| Formula | Symmetry | System | Theory | Remark | Result | measured |
|---|---|---|---|---|---|---|
| In1 Se3 Y1 Zn1 | Cmcm | holes | r2SCAN with spin–orbit coupling | - | (S²σ/τ)_max at room temperature 6.3 ×10¹⁰ W/(m K² s); (S²σ/τ)_max at T = 600 K 15 ×10¹⁰ W/(m K² s); (S²σ/τ)_max at T = 900 K 23 ×10¹⁰ W/(m K² s) | - |
| Ag1 In5 S4 Se4 | P4̄2m | - | HSE06 with spin–orbit coupling | - | Seebeck coefficient Sa of the undoped material at 900 K -339 μV/K; undoped thermopower at 900 K with ∇T along c -696 μV/K | - |
| Ca1 O2 Tl2 | R3̄m | - | r2SCAN+rVV10 | - | vibrational Helmholtz energy A_vib at 50 K 35 meV per atom; vibrational Helmholtz energy A_vib at 100 K 30 meV per atom; vibrational Helmholtz energy A_vib at 200 K 9 meV per atom; vibrational Helmholtz energy A_vib at 298 K -21 meV per atom; vibrational Helmholtz energy A_vib at 600 K -157 meV per atom; vibrational Helmholtz energy A_vib at 1000 K -396 meV per atom | - |
| Ni1 O6 Si2 Sr1 | C2/c | - | r2SCAN+U | - | formation enthalpy -2.87 eV/atom | - |
| TaO(PO4) | P4/n | at 300 K | r2SCAN meta-GGA | - | phonon thermal conductivity 11 W m⁻¹ K⁻¹; lattice thermal conductivity κl in the absence of isotopic disorder 11 W m⁻¹ K⁻¹; lattice thermal conductivity at a crystallite size of 100 nm 7.5 W m⁻¹ K⁻¹; lattice thermal diffusivity αL 4.9 mm²/s; volumetric specific heat at constant volume 2.29 MJ/(m³ K); heat-capacity-weighted relative anharmonic linewidth (% of phonon frequency) 1.3 | - |
| F4 K1 Pr1 | Pnma | - | r2SCAN meta-GGA | - | largest phonon frequency in the Brillouin zone 428 cm⁻¹; highest LO phonon frequency at Γ 428 cm⁻¹; ⟨ωph⟩ 226 cm⁻¹; θD (from mean phonon frequency) 433 K; largest frequency gap in the phonon band structure 0 cm⁻¹; vibrational zero-point energy 42.0 meV per atom | - |
| Mg2 Na3 Te6 U1 | C2/m | - | r2SCAN+rVV10 | - | ⟨ωph⟩ 115 cm⁻¹; θD (from mean phonon frequency) 220 K; largest frequency gap in the phonon band structure 0 cm⁻¹; vibrational zero-point energy 21.4 meV per atom; specific heat cv at 298 K 0.259 J/g·K | - |
| lutetium metaphosphate | Cc | - | r2SCAN meta-GGA | - | 11 component of the elastic stiffness tensor in Voigt notation 106 GPa; 12 component of the elastic stiffness tensor in Voigt notation 22.8 GPa; 13 component of the elastic stiffness tensor in Voigt notation 13.2 GPa; 22 component of the elastic stiffness tensor in Voigt notation 77.5 GPa; 23 component of the elastic stiffness tensor in Voigt notation 25.8 GPa; 33 component of the elastic stiffness tensor in Voigt notation 59.8 GPa | - |
| GaAlTe3 | Cc | - | r2SCAN+rVV10 and r2SCAN | signs depend on the cell's orientation | e11 component of the piezoelectric stress tensor 0.12 C/m²; e12 component of the piezoelectric stress tensor -0.09 C/m²; e13 component of the piezoelectric stress tensor 0.02 C/m²; e15 component of the piezoelectric stress tensor 0.06 C/m²; e24 component of the piezoelectric stress tensor -0.07 C/m²; e26 component of the piezoelectric stress tensor -0.03 C/m² | - |
| Cs2LiPO4 | Cmc21 | at 300 K | r2SCAN meta-GGA | - | lattice thermal conductivity along the a axis within a single 100 nm grain 1.5 W m⁻¹ K⁻¹; phonon thermal conductivity in the b direction inside one 100 nm grain 0.54 W m⁻¹ K⁻¹; lattice thermal conductivity along the c axis within a single 100 nm grain 0.89 W m⁻¹ K⁻¹ | - |
| Tl3NbSe4 | I-43m | - | r2SCAN+rVV10 | - | Nb–Se nearest-neighbor distance 2.41 Å; Tl–Se nearest-neighbor distance 3.21 Å | - |
| In4 Ni1 Sr1 | Cmcm | - | r2SCAN meta-GGA | - | rms atomic displacement of strontium per Cartesian direction at 0 K 0.044 Å; rms atomic displacement of nickel per Cartesian direction at 0 K 0.046 Å; rms atomic displacement of indium per Cartesian direction at 0 K 0.043 Å | - |
| telluronevskite (Bi₃TeSe₂) | P3̄m1 | - | r2SCAN+rVV10 | without LO-TO splitting | highest Γ-point phonon frequency 166 cm⁻¹ | - |
| NaMgBO3 | C2/c | electrons | HSE06 with spin–orbit coupling | - | thermopower at room temperature for a doping level of 1e+18 cm⁻³ -398 μV/K; thermopower at room temperature for a doping level of 1e+19 cm⁻³ -208 μV/K; thermopower at room temperature for a doping level of 1e+20 cm⁻³ -65 μV/K | - |
| hafnium dioxide | Pca2₁ | negative charge carriers (e⁻) | HSE06 with spin–orbit coupling | - | thermopower at 600 K for a doping level of 1e+18 cm⁻³ -774 μV/K; thermopower at 600 K for a doping level of 1e+19 cm⁻³ -575 μV/K; thermopower at 600 K for a doping level of 1e+20 cm⁻³ -378 μV/K; thermopower at 600 K for a doping level of 1e+21 cm⁻³ -191 μV/K | - |
| Ag5 As1 Se4 | P1 | - | r2SCAN with spin–orbit coupling | The undoped crystal's own electrons and holes change the coefficient by 10 μV/K or more up to 10¹⁸ per cm³ at 900 K, and the second set's often at heavier doping and lower temperature too. Those values hang on the gap, and on giving electrons and holes the same relaxation time. r2SCAN usually makes a gap too narrow. HSE06 gives these bands a gap of 1.52 eV | S (undoped, 600 K) -428 μV/K; S (undoped, 900 K) -345 μV/K | - |
| CuAu-ordered copper aluminum sulfide | - | negative charge carriers (e⁻) | HSE06 with spin–orbit coupling | - | (S²σ/τ)_max at room temperature 7.8 ×10¹⁰ W/(m K² s); (S²σ/τ)_max at T = 600 K 32 ×10¹⁰ W/(m K² s); (S²σ/τ)_max at T = 900 K 68 ×10¹⁰ W/(m K² s) | - |
| Co1 Cu2 F6 | C2/m | - | HSE06 hybrid DFT | - | optical permittivity ε_opt 2.43; refractive index 1.56; refractive index anisotropy (Δn) 0.111; sub-gap reflectivity R 0.048; electronic contribution to the polarizability 8.38 Å³ per formula unit | - |
| Cs2 Hg1 Se2 | Pbam | - | r2SCAN+rVV10 | - | largest phonon frequency in the Brillouin zone 272 cm⁻¹; highest LO phonon frequency at Γ 272 cm⁻¹; ⟨ωph⟩ 82 cm⁻¹; θD (from mean phonon frequency) 157 K; largest frequency gap in the phonon band structure 87 cm⁻¹; vibrational zero-point energy 15.2 meV per atom | - |
| potassium hexahydroxostannate | R3̄ | holes | HSE06 with spin–orbit coupling | The holes are so heavy that they may hop rather than move in bands, which the calculation assumes | thermopower at room temperature for a doping level of 1e+18 cm⁻³ 779 μV/K; thermopower at room temperature for a doping level of 1e+19 cm⁻³ 581 μV/K; thermopower at room temperature for a doping level of 1e+20 cm⁻³ 383 μV/K; thermopower at room temperature for a doping level of 1e+21 cm⁻³ 191 μV/K | - |
| potassium ytterbium selenide | R3̄m | - | r2SCAN+rVV10 | - | formation enthalpy -1.83 eV/atom | - |
| C-type yttrium(III) oxide | - | holes | r2SCAN with spin–orbit coupling | - | thermopower at 900 K for a doping level of 1e+18 cm⁻³ 844 μV/K; thermopower at 900 K for a doping level of 1e+19 cm⁻³ 646 μV/K; thermopower at 900 K for a doping level of 1e+20 cm⁻³ 448 μV/K; thermopower at 900 K for a doping level of 1e+21 cm⁻³ 249 μV/K | - |
| Sr2YSbO6 | P21/c | - | r2SCAN meta-GGA | - | static dielectric constant κ 16.6 | Sr2YSbO6 (tetragonal): static permittivity = 10.9 (at 1 MHz) |
| Al1 Ba1 F6 Li1 | P2₁/c | negative charge carriers (e⁻) | r2SCAN with spin–orbit coupling | - | thermopower at room temperature for a doping level of 1e+18 cm⁻³ -422 μV/K; thermopower at room temperature for a doping level of 1e+19 cm⁻³ -230 μV/K; thermopower at room temperature for a doping level of 1e+20 cm⁻³ -77 μV/K | - |